compound; space group; system; functional; remark; result
bixbyite In₂O₃; Ia-3; complex formed by indium-site magnesium and a vacant indium site, on the In site with 6 O neighbours at a mean 2.18 Å and the In site with 6 O neighbours at a mean 2.19 Å, net spin 4 μB at charge +2 and 3 μB at charge +1; HISS; "the same atoms are lower as another defect; such values missed their lab check"; emission width at 0 K (electron capture at charge +2) 0.50 eV
gamma-InSe; R3m; selenium-site tellurium, on the 3a site with 3 In neighbours at a mean 2.65 Å, in the growth that favours it most, with chemical potentials relative to the elements of -0.88 eV for Te and -1.31 eV for Se; r²SCAN+rVV10 with HSE06 band edges; not checked against measurements; "formation energy with Fermi level at valence band top (charge 0) 0.09 eV; formation energy with Fermi level in mid gap 0.09 eV"
crystalline germanium (Fd-3m) with 6.8×10²⁰ cm⁻³ of cadmium impurities occupying 1.56% of the lattice sites; -; periodic array of neutral dopants, at the undoped r2SCAN lattice, no spin-orbit coupling, conduction band edge taken at L; TASK on r²SCAN geometries; not checked against measurements; "energy of the conduction valley at Γ relative to the band edge (undoped host) -0.077 eV; change on doping in the energy of the conduction valley at Γ relative to the band edge 0.011 eV; energy of the conduction valley at 0.81 of the way from Γ to X relative to the band edge (undoped host) 0.439 eV; change on doping in the energy of the conduction valley at 0.81 of the way from Γ to X relative to the band edge -0.015 eV"
gas-phase oxidative addition MoHCp(CO)2 + H2 → MoH3Cp(CO)2; -; -; transition-state theory with Eckart tunneling on CCSD(T)//ωB97X-D3(BJ); "the same calculation in ωB97M-V missed its lab check on rates; in ωB97M-V at 300 °C it's limited by collisions, so only an upper bound; overstated, as the saddle lies below the reactants; may be far slower at low pressure; its basis overbinds saddles with such heavy atoms, so the barrier is probably too low"; "log10 of the rate constant in cm³ molecule⁻¹ s⁻¹ (100 °C, high-pressure limit) -8.8; log10 of the rate constant in cm³ molecule⁻¹ s⁻¹ (200 °C, high-pressure limit) -8.8; log10 of the rate constant in cm³ molecule⁻¹ s⁻¹ (300 °C, high-pressure limit) -8.7; log10 of the rate constant in cm³ molecule⁻¹ s⁻¹ (400 °C, high-pressure limit) -8.7"
gaseous FeOCl; -; name: chlorooxoiron; binary-encounter-Bethe (BEB) theory on Hartree-Fock orbitals with an ωB97M-V threshold; "not checked against measurements; its ionization threshold is unsure; a ground state's spin is unsure"; "total electron-impact ionization cross section at 12 eV 0.0483 Å²; total electron-impact ionization cross section at 15 eV 0.853 Å²"
SiH₃CH₃(ads) → SiH₂CH₃(ads) + H(ads) on Si-terminated tetragonal MoSi₂(112), C₆H₆-precovered at 1.8 nm⁻²; -; 1.65 nm² cell; r²SCAN+rVV10//rev-vdW-DF2; "the same calculation in rev-vdW-DF2 missed its lab check on clean surfaces' barriers; the clean surface's cell may differ in width"; energy of the transition state less that on the clean surface, both relative to the gas 0.12 eV
amorphous TiSi2O6; -; one NH3 molecule, at one cell's lowest site, centred 2.28 Å from the nearest atom of the undisturbed glass, closest contact N to Si 1.95 Å; r²SCAN on r²SCAN+rVV10 geometries; "not checked against measurements; a learned potential made the glass"; solution energy (from the free gas, negative if bound) -0.84 eV
Al₂O₃ on In₀.₅Ga₀.₅As(001) with As termination; -; "As atom (bonded to 1 H at 1.51 Å, 1 Al at 2.45 Å, 1 Ga at 2.53 Å and 1 In at 2.66 Å; bonded to the added H; 1.4 Å into the In0.5Ga0.5As from the interface) at a regular As-As bond with added 2 H (charge +2; 1.1 Å into the In0.5Ga0.5As from the interface) in a stack"; HSE06 ΔSCF; "atoms' shifts narrowly missed their lab check; one small model of the interface; the alloy is an ordered stand-in; atoms move off their sites"; core-level As 3d binding-energy shift (relative to the mean line inside the In0.5Ga0.5As without the defect) 0.89 eV
HfO₂(001) (monoclinic, clean surface); -; "surface Hf atom (bonded to 6 O; 0.8 Å below the adsorbate-free surface's top heavy atom) beside intact adsorbed SiMe3Cl, coverage 0.95 per nm²"; r²SCAN on r²SCAN+rVV10 geometries; "the surface is metastable, as it has a lower form; at best metastable, as a reacted form is lower; a bond of the surface opens"; "Bader charge of Hf (ground state) 2.64 e; Bader charge of Hf (with the core hole, counting its charge) 2.77 e"
the reactant complex of the gas-phase protolysis Ti(CH3O)3I + CH3OH → Ti(CH3O)4 + HI; -; singlet; r²SCAN-D4//ωB97X-D3(BJ); not checked against measurements; enthalpy at 298 K relative to the separated reactants -45.5 kJ/mol
diamond cubic Si; Fd-3m; complex formed by a substitutional boron atom and a substitutional selenium atom, net spin 0 μB at charge +1 and 1 μB at charge 0; r²SCAN + one-dimensional multiphonon theory with HSE06 coupling; "from an extrapolated curve; other routes probably dominate; such values missed their lab check badly, and real capture can be far faster"; direct multiphonon capture cross-section at 300 K (electron capture at charge +1) 3e-16 cm²
cubic CdS; F-43m; interstitial argon atom; HSE06; -; distance from the Ar atom to its nearest neighbour, Cd (charge 0) 2.73 Å